wurtzite GaN doped with 16.7% Lu on the cation sites, film orientation (0001), biaxial strain +1%, one Ga40Lu8N48 SQS, switching path: uniform, via layered hexagonal by HSE06 on r2SCAN+rVV10 geometries → theoretical band gap Eg (at the transition state) 2.8 eV
(Be, O)-codoped Al0.75Sc0.25N in the layered hexagonal structure (buckling fixed at zero, 4.17% cation and 4.17% anion substitution, respectively), σ = 0, single SQS configuration, Al34Sc12Be2N46O2 by r2SCAN+rVV10 (remark: the same calculation in HSE06 missed its lab check) → theoretical band gap Eg (counting any defect levels) 2.3 eV
antipolar orthorhombic (Pbca) ZrO2 with Gd on 6.25% of the cation sites, Ce on 3.12% of the cation sites and compensating vacancies on 1.56% of the O sites, stress-free, one quasi-random Zr29Gd2CeO63 cell by HSE06 on r2SCAN+rVV10 geometries (remark: not checked against measurements; 4f levels left out) → theoretical band gap Eg (counting any defect levels) 3.9 eV
sphalerite-structure AlN:(Zn,Mo) with 6.25 at.% Zn and 2.08 at.% Mo relative to all cations, σ = 0, single SQS configuration, Al44Zn3MoN48 by DFT (r2SCAN) (remark: the same calculation in HSE06 missed its lab check) → theoretical band gap Eg (counting any defect levels) 1.6 eV
Ruddlesden-Popper form of Sr4Ti3O10, (001) film at -2% biaxial strain, space group Cmce by DFT (LDA) (remark: not checked against measurements) → theoretical band gap Eg 2.1 eV
180° DW on (11-20) in wurtzite-type BeO, a-plane (armchair) inversion domain boundary, -2% basal-plane biaxial strain by HSE06 on r2SCAN+rVV10 geometries (remark: not checked against measurements; small changes of the gap are unreliable) → theoretical band gap Eg (of a single domain, on the supercell's k-mesh) 10.0 eV, theoretical band gap Eg (with the walls, on the supercell's k-mesh) 10.0 eV, valence band maximum relative to that of a single domain -0.03 eV, conduction band edge relative to a single domain's 0.00 eV
La–Al co-doped polar o-phase Hf0.5Zr0.5O2 (Pca2_1) with La on 3.12% and Al on 3.12% of cation sites, compensated by vacancies on 1.56% of O sites, zero external stress, one special quasi-random Hf15Zr15LaAlO63 cell, domain-wall-free switching with interchange of the spacer and polar layers by HSE06 on r2SCAN+rVV10 geometries (remark: the band's highest image may be no saddle; another path to the same state is lower) → theoretical band gap Eg (at the transition state) 5.0 eV
tetragonal (P42/nmc) HfO2 with Ca on 3.12% of the cation sites, compensating vacancies on 1.56% of the O sites and uncompensated vacancies on 1.56% of the O sites, stress-free, one quasi-random Hf31CaO62 cell by HSE06 on r2SCAN+rVV10 geometries (remark: not checked against measurements; the tetragonal cell is distorted, and is tetragonal only on average) → theoretical band gap Eg (counting any defect levels) 2.4 eV
wurtzite Al0.67Sc0.33N doped with 8.33% Ga on the cation sites, (0001)-oriented film at -3% biaxial strain, single Al28Sc16Ga4N48 special quasirandom structure by HSE06 on r2SCAN+rVV10 geometries (remark: this method missed its lab check) → theoretical band gap Eg (counting any defect levels) 4.8 eV
perovskite CaTiO3 with 1 Sc for Ti and 1 Nb for Ti in 8 formula units, lowest arrangement found, stress-free, space group P1 by HSE06 on r2SCAN+rVV10 geometries (remark: not checked against measurements) → theoretical band gap Eg 3.8 eV
tetragonal P42/nmc HfO2 co-doped with Gd on 6.25% of cation sites and F on 3.12% of anion sites, σ = 0, single SQS configuration, Hf30Gd2O62F2 by DFT (LDA) (remark: not checked against measurements; the tetragonal cell is distorted, and is tetragonal only on average; 4f levels left out) → theoretical band gap Eg (counting any defect levels) 4.4 eV
Al-doped rutile TiO2 with 2 Al replacing Ti and 1 O vacancy per 16 formula units, (110) film commensurately strained to a IrO2 substrate, minimum-energy configuration among those examined, Cm symmetry by HSE06 on r2SCAN+rVV10 geometries (remark: not checked against measurements; the rutile cell can't hold a distortion that may lower it; for one orientation of the dopants) → theoretical band gap Eg 3.7 eV
Ti-alloyed polar Pca2₁ HfO2 with Ti on 6.25% of cation sites, (111)-oriented film at +2% biaxial strain, single Hf30Ti2O64 special quasirandom structure by HSE06 on r2SCAN+rVV10 geometries (remark: not checked against measurements) → theoretical band gap Eg (counting any defect levels) 4.7 eV
cerium-doped wurtzite Zn0.67Mg0.33O (2.08% of the cation sites) with 2.08% compensating cation vacancies, σ = 0, single SQS configuration, Zn30Mg16CeO48 by DFT (LDA) (remark: the same calculation in HSE06 missed its lab check) → theoretical band gap Eg (counting any defect levels) 1.3 eV
NaCl-type Al0.67Sc0.33N with B substituting 16.7% of the cations, σ = 0, single SQS configuration, Al24Sc16B8N48 by HSE06 on r2SCAN+rVV10 geometries (remark: this method missed its lab check) → theoretical band gap Eg (counting any defect levels) 2.7 eV
graphitic-like hexagonal GaN (planarity enforced) with all-Sc cation columns along c making up 33.3% of the cation sites, Ga32Sc16N48 periodic cell, no epitaxial constraint, relaxed lattice by DFT (r2SCAN) (remark: the same calculation in HSE06 missed its lab check) → theoretical band gap Eg (counting any defect levels) 1.9 eV
ZB GaN containing 33.3% lutetium (cation basis), σ = 0, single SQS configuration, Ga32Lu16N48 by HSE06 on r2SCAN+rVV10 geometries (remark: this method missed its lab check) → theoretical band gap Eg (counting any defect levels) 3.2 eV
Ge-doped polar orthorhombic (Pca2_1) ZrO2 with Ge on 6.25% of cation sites, the dopants filling adjacent cation planes normal to the polar phase's c axis in turn, mechanically free Zr30Ge2O64 cell, single-domain switching by way of Pbcm, oxygen traversing the cation layers by HSE06 on r2SCAN+rVV10 geometries → theoretical band gap Eg (at the transition state) 5.0 eV
wurtzite Al0.75Sc0.25N doped with 16.7% Y on the cation sites, (0001) layer, -2% biaxial strain, one quasi-random Al28Sc12Y8N48 structure, lowest polarization-inversion path found with no constraint on the path, 48 formula units by HSE06 on r2SCAN+rVV10 geometries → theoretical band gap Eg (at the transition state) 4.0 eV
bilayer of WSSe (S-W-Se from the bottom) in AbA CbC stacking, site letters run upward through the stack, cations lowercase and anions uppercase by HSE06 on r2SCAN+rVV10 geometries (remark: not checked against measurements) → theoretical band gap Eg 1.4 eV
Gd,Ta-codoped polar orthorhombic ZrO2 (Pca2₁) with 3.12% Gd and 3.12% Ta on the cation sites, zero external stress, single Zr30GdTaO64 SQS cell, concerted ferroelectric switching by O migration across the cation layers via Pbcm by HSE06 on r2SCAN+rVV10 geometries (remark: 4f levels left out) → theoretical band gap Eg (at the transition state) 5.3 eV
Y,H-codoped monoclinic Hf0.5Zr0.5O2 (P21/c) with Y on 3.12% of cation sites and H on 1.56% of anion sites, σ = 0, single SQS configuration, Zr16Hf15YO63H by hybrid DFT (HSE06) (remark: not checked against measurements) → theoretical band gap Eg (counting any defect levels) 5.5 eV
antipolar orthorhombic (Pbca) ZrO2 with Ce on 6.25% of the cation sites, clamped to the polar phase's (111) plane at +2% biaxial strain, in its own lowest orientation, one quasi-random Zr30Ce2O64 cell by HSE06 on r2SCAN+rVV10 geometries (remark: not checked against measurements) → theoretical band gap Eg (counting any defect levels) 3.9 eV
ZrO2:Lu,Nb (12.5 and 12.5 cat%, respectively) in the monoclinic P21/c phase, σ = 0, single SQS configuration, Zr24Lu4Nb4O64 by DFT (r2SCAN) (remark: not checked against measurements) → theoretical band gap Eg (counting any defect levels) 3.3 eV